Simulation summary

Calculations on Si2CO6 (C2, No. 5) with r2SCAN meta-GGA yield an electron effective mass of 0.51 electron masses. Calculations on a two-dimensional structure of HfSSe with DFT (PBEsol) (remark: doubtful: the k-points may have missed a band edge, or a crossing of bands) yield an electron effective mass of 1.13 electron masses. Calculations on CuAu-ordered Ga0.5Al0.5As (P-4m2, No. 115) ((001) in-plane biaxial strain of -1.5%, no out-of-plane cell relaxation) with DFT (PBE) (remark: doubtful) yield an electron effective mass of 0.08 electron masses. With PBE+D3, we obtain for Sn3S5Se (P3m1, No. 156) (+2% uniaxial deformation along [11-20]) an electron effective mass of 0.38 electron masses. With DFT (PBEsol), we obtain for ordered Mg0.25Zn0.75S (Pm, No. 6) an electron effective mass of 0.19 electron masses. With DFT (PBEsol), we obtain for Pb2O3 (lead sesquioxide) (Cmcm, No. 63) (-1% uniaxial deformation along [100]) an electron effective mass of 0.50 electron masses. With BLYP+D3(BJ), we obtain for ordered GaSe0.5S0.5 (P63mc, No. 186) an electron effective mass of 0.12 electron masses. Calculations on a two-dimensional structure of In3Se2S with r2SCAN meta-GGA yield an electron effective mass of 0.22 electron masses. With DFT (PBEsol), we obtain for MgCd5Se3Te3 (P3m1, No. 156) an electron effective mass of 0.06 electron masses. Calculations on ordered K0.5Na0.5NbO3 (R3m, No. 160) (shear strain of +3.6% between the [0001] and [1-100] directions) with DFT (PBE) yield an electron effective mass of 0.64 electron masses. With r2SCAN meta-GGA, we obtain for LaScBr4Cl2 (Pm) (-1.5% uniaxial strain along [001]) (remark: doubtful: the cell may not be fully relaxed) an electron effective mass of 2.25 electron masses. With PBEsol+D3, we obtain for cubic potassium fluorosilicate an electron effective mass of 0.56 electron masses. Calculations on ordered Sn0.5Si0.5O2 (P63mc, No. 186) with DFT (PBE) yield an electron effective mass of 0.47 electron masses. Calculations on LaLuAl2O6 (I-42m, No. 121) with r2SCAN meta-GGA yield an electron effective mass of 0.73 electron masses. With PBE+D3(BJ), we obtain for ordered Cd0.5Hg0.5Cl0.75I1.25 (Pmm2, No. 25) (+2% equibiaxial strain in (001)) an electron effective mass of 0.24 electron masses. With DFT (PBEsol), we obtain for KHgAs3O6 (R3, No. 146) (remark: doubtful) an electron effective mass of 1.02 electron masses.